First-principles data

## monoclinic Cd3 Se1 Te2 in Cc
derived from HSE06 and from an estimate of the branch point (r²SCAN+rVV10) results
shifted charge neutrality level (CNL) above the VBM: 1.190 eV